Computed values

r²SCAN with spin–orbit coupling gives CaMgS2 [P4/mmm, no. 123] a SO split-off energy of 0.090 eV, an energy separation of the spin-split valence bands of 0.00 meV, a spin-splitting coefficient αVB of 0.00 eV Å, a conduction band spin-splitting energy of 0.00 meV and a SOC-induced spin-splitting parameter α (conduction band) of 0.00 eV Å. r²SCAN with spin–orbit coupling predicts that CsRb2VSe4 [I-42m, no. 121] has a SO split-off energy of 0.18 eV, an energy separation of the spin-split valence bands of 0.00 meV and a conduction band spin-splitting energy of 0.00 meV. r²SCAN with spin–orbit coupling gives Na6BrCl5 [C2/m, no. 12] a SO split-off energy of 0.29 eV, an energy separation of the spin-split valence bands of 0.00 meV, a spin-splitting coefficient αVB of 0.00 eV Å, a conduction band spin-splitting energy of 0.00 meV and a SOC-induced spin-splitting parameter α (conduction band) of 0.00 eV Å. r²SCAN with spin–orbit coupling gives RbPd2H [Fd-3m, no. 227] a SO split-off energy of 0.10 eV, an energy separation of the spin-split valence bands of 0.00 meV, a spin-splitting coefficient αVB of 0.00 eV Å, a conduction band spin-splitting energy of 0.00 meV and a SOC-induced spin-splitting parameter α (conduction band) of 0.00 eV Å. r²SCAN with spin–orbit coupling predicts that BeSe [P-3m1] has a SO split-off energy of 0.43 eV, an energy separation of the spin-split valence bands of 0.00 meV, a spin-splitting coefficient αVB of 0.00 eV Å, a conduction band spin-splitting energy of 0.00 meV and a SOC-induced spin-splitting parameter α (conduction band) of 0.00 eV Å. r²SCAN with spin–orbit coupling predicts that CaY2S4 [Fd-3m, no. 227] has a SO split-off energy of 0.088 eV, an energy separation of the spin-split valence bands of 0.00 meV, a spin-splitting coefficient αVB of 0.00 eV Å, a conduction band spin-splitting energy of 0.00 meV and a SOC-induced spin-splitting parameter α (conduction band) of 0.00 eV Å. r²SCAN with spin–orbit coupling gives Ca4As2Te [Fd-3m, no. 227] a SO split-off energy of 0.10 eV, an energy separation of the spin-split valence bands of 0.00 meV, a spin-splitting coefficient αVB of 0.00 eV Å, a conduction band spin-splitting energy of 0.00 meV and a SOC-induced spin-splitting parameter α (conduction band) of 0.00 eV Å. r²SCAN with spin–orbit coupling predicts that Ra6ThO8 [Fm-3m] has a SO split-off energy of 0.015 eV, an energy separation of the spin-split valence bands of 0.00 meV, a spin-splitting coefficient αVB of 0.00 eV Å, a conduction band spin-splitting energy of 0.00 meV and a SOC-induced spin-splitting parameter α (conduction band) of 0.00 eV Å. r²SCAN with spin–orbit coupling predicts that Cs2LiAlBr6 [Fm-3m, no. 225] has a SO split-off energy of 0.29 eV, an energy separation of the spin-split valence bands of 0.00 meV, a spin-splitting coefficient αVB of 0.00 eV Å, a conduction band spin-splitting energy of 0.00 meV and a SOC-induced spin-splitting parameter α (conduction band) of 0.00 eV Å. r²SCAN with spin–orbit coupling predicts that Cu3In3SiSe8 [P-4] has a SO split-off energy of 0.12 eV, an energy separation of the spin-split valence bands of 0.00 meV, a spin-splitting coefficient αVB of 0.15 eV Å and a conduction band spin-splitting energy of 0.00 meV. r²SCAN with spin–orbit coupling gives Sr2MgAs2 [Cmc2_1, no. 36] a SO split-off energy of 0.21 eV, an energy separation of the spin-split valence bands of 17 meV, a spin-splitting coefficient αVB of 0.43 eV Å and a conduction band spin-splitting energy of 0.00 meV. r²SCAN with spin–orbit coupling predicts that SrCa2Se3 [Immm, no. 71] has a SO split-off energy of 0.40 eV, an energy separation of the spin-split valence bands of 0.00 meV, a spin-splitting coefficient αVB of 0.00 eV Å, a conduction band spin-splitting energy of 0.00 meV and a SOC-induced spin-splitting parameter α (conduction band) of 0.00 eV Å.